Computed values

With MACE-MPA-0 (machine-learned potential), we obtain for monoclinic CdCu2SeSnTe3 [Cm, monoclinic] (uniaxially strained by +3% along [010]) an energy relative to the unstrained cell of 3.975 meV/atom and a uniaxial stress, positive in tension of 1.429 GPa.
Calculations on trigonal GaInN2 [P3m1, trigonal] (uniaxially strained by -3% along [0001]) with PBEsol yield an energy relative to the unstrained cell of 9.963 meV/atom and a uniaxial stress, positive in tension of -7.477 GPa.
Calculations on trigonal InN3Sc2 [P-3m1, trigonal] (-3.6% biaxial strain in (0001), no Poisson relaxation) with PET-MAD-S 1.6 (machine-learned potential) yield an energy relative to the unstrained cell of 52.48 meV/atom and a mean in-plane stress, positive in tension of -21.81 GPa.
Calculations on orthorhombic BaNiO2 [Cmcm, orthorhombic] (shear strain of +1.2% between the [001] and [010] directions) with PET-OMat-S (machine-learned potential) yield an energy relative to the unstrained cell of 0.217 meV/atom and a shear stress of 0.345 GPa.
With mBEEF, we obtain for tetragonal Ga2S4Sb [I4/m, tetragonal] (+0.8% (001) biaxial strain) an energy relative to the unstrained cell of 0.417 meV/atom and a mean in-plane stress, positive in tension of 0.427 GPa.
With PBEsol, we obtain for rhombohedral Cl2CuK [R-3m, rhombohedral] (+2% (0001) biaxial strain) an energy relative to the unstrained cell of 0.620 meV/atom and a mean in-plane stress, positive in tension of 0.185 GPa.
Calculations on tetragonal CdLi2S4Sn [I-42m, tetragonal] (-1.5% (001) biaxial strain) with MACE-MPA-0+D3(BJ) (machine-learned potential) yield an energy relative to the unstrained cell of 1.625 meV/atom and a mean in-plane stress, positive in tension of -0.808 GPa.
Calculations on orthorhombic AlAsGa4P4 [Imm2, orthorhombic] (-1.6% (010) biaxial strain) with r2SCAN yield an energy relative to the unstrained cell of 6.352 meV/atom and a mean in-plane stress, positive in tension of -3.107 GPa.
Calculations on CdZn3Se3Te [Cm] (-1.5% uniaxial strain along [001]) with r2SCAN yield an energy relative to the unstrained cell of 1.066 meV/atom and a uniaxial stress, positive in tension of -0.884 GPa.
With PBEsol, we obtain for K2GeCl6 [I4/m] (+3% shear strain between [100] and [001]) an energy relative to the unstrained cell of 0.380 meV/atom and a shear stress of 0.153 GPa.
Calculations on trigonal Br6IrLiRb2 [P-3m1, trigonal] (-2.4% (11-20) biaxial strain) with PET-OMat-S (machine-learned potential) yield an energy relative to the unstrained cell of 2.368 meV/atom and a mean in-plane stress, positive in tension of -0.513 GPa.
Calculations on monoclinic S6TiZr [Pm, monoclinic] (shear strain of +5.4% between the [010] and [001] directions) with r2SCAN+D3(BJ)-ATM yield an energy relative to the unstrained cell of 3.250 meV/atom and a shear stress of 0.936 GPa.
Calculations on orthorhombic GeSi2 [Imma, orthorhombic] (uniaxially strained by +0.5% along [010]) with Tersoff (force field) yield an energy relative to the unstrained cell of 0.230 meV/atom and a uniaxial stress, positive in tension of 0.716 GPa.
With r2SCAN, we obtain for triclinic Ag2BGaSSe3 [P1, triclinic] (+2% (001) biaxial strain) an energy relative to the unstrained cell of 3.361 meV/atom and a mean in-plane stress, positive in tension of 1.260 GPa.
With PBEsol, we obtain for half-Heusler YPdSb [F-43m] (-2.4% biaxial strain in the (001) plane) an energy relative to the unstrained cell of 14.91 meV/atom and a mean in-plane stress, positive in tension of -4.371 GPa.
Calculations on ilmenite-type zinc metastannate (-1.5% (0001) biaxial strain) with rigid-ion Morse (force field) yield an energy relative to the unstrained cell of 5.677 meV/atom and a mean in-plane stress, positive in tension of -5.505 GPa.
With PET-MAD-S 1.6 (machine-learned potential), we obtain for Al5P3BiSb [R3m] (+1.8% shear strain between [1-100] and [0001]) an energy relative to the unstrained cell of 0.680 meV/atom and a shear stress of 0.535 GPa.
With r2SCAN, we obtain for monoclinic F14NbSr2Ta [Pm, monoclinic] (+1.5% biaxial strain in (001), no Poisson relaxation) an energy relative to the unstrained cell of 2.314 meV/atom and a mean in-plane stress, positive in tension of 1.793 GPa.
With PET-OMat-S (machine-learned potential), we obtain for monoclinic Ag5Ba2LaSSe5 [Cm, monoclinic] (+1% biaxial strain in (010), no Poisson relaxation) an energy relative to the unstrained cell of 1.632 meV/atom and a mean in-plane stress, positive in tension of 0.953 GPa.
With PET-OMat-S (machine-learned potential), we obtain for rhombohedral AlGa3InN5 [R3m, rhombohedral] (+0.8% (0001) biaxial strain) an energy relative to the unstrained cell of 1.741 meV/atom and a mean in-plane stress, positive in tension of 2.789 GPa.
With PET-MAD-S 1.6 (machine-learned potential), we obtain for tetragonal beryllium sulfide [P42/mnm, tetragonal] (+3% (001) biaxial strain) an energy relative to the unstrained cell of 14.46 meV/atom and a mean in-plane stress, positive in tension of 5.002 GPa.
With PET-OMat-S (machine-learned potential), we obtain for Ag2CdSiSeTe3 [Cm] (-3.6% biaxial strain in the (100) plane) an energy relative to the unstrained cell of 16.61 meV/atom and a mean in-plane stress, positive in tension of -2.321 GPa.
Calculations on CrB-type ScSi [Cmcm] (-3% uniaxial strain along [010], other dimensions held) with CHGNet 0.3.0 (machine-learned potential) yield an energy relative to the unstrained cell of 5.553 meV/atom and a uniaxial stress, positive in tension of -3.211 GPa.
With PET-OMat-S (machine-learned potential), we obtain for B19 IrW (-0.8% (001) biaxial strain) an energy relative to the unstrained cell of 3.927 meV/atom and a mean in-plane stress, positive in tension of -5.308 GPa.
With PBEsol, we obtain for corundum-type indium sulfide (shear strain of +4.5% between the [0001] and [1-100] directions) an energy relative to the unstrained cell of 2.785 meV/atom and a shear stress of 0.899 GPa.
With PET-OMAD-S (machine-learned potential), we obtain for Sn2GeSi [P3m1] (+1.5% biaxial strain in the (11-20) plane, other dimensions held) an energy relative to the unstrained cell of 4.515 meV/atom and a mean in-plane stress, positive in tension of 1.700 GPa.
With r2SCAN, we obtain for RbK2ReO4 [I-4] (+1.6% biaxial strain in the (001) plane) an energy relative to the unstrained cell of 2.225 meV/atom and a mean in-plane stress, positive in tension of 1.138 GPa.
With PET-OMAD-S (machine-learned potential), we obtain for trigonal Li3S3Sc2Te3Y [P31m, trigonal] (-1.6% (10-10) biaxial strain) an energy relative to the unstrained cell of 3.329 meV/atom and a mean in-plane stress, positive in tension of -1.353 GPa.
With PBEsol, we obtain for tetragonal CdMgPbSe4Zn [I-4, tetragonal] (uniaxially strained by -1% along [110]) an energy relative to the unstrained cell of 0.116 meV/atom and a uniaxial stress, positive in tension of -0.133 GPa.
Calculations on cubic InIrMgZr [F-43m, cubic] (uniaxially strained by +1.5% along [110]) with PBEsol yield an energy relative to the unstrained cell of 1.668 meV/atom and a uniaxial stress, positive in tension of 2.043 GPa.
Calculations on HfPt3S8 [P-3m1] (+3% biaxial strain in the (0001) plane) with optB88-vdW yield an energy relative to the unstrained cell of 21.05 meV/atom and a mean in-plane stress, positive in tension of 5.530 GPa.
With revTPSS, we obtain for tetragonal tantalum phosphide [I41md, tetragonal] (uniaxially strained by -1.2% along [001]) an energy relative to the unstrained cell of 1.771 meV/atom and a uniaxial stress, positive in tension of -2.784 GPa.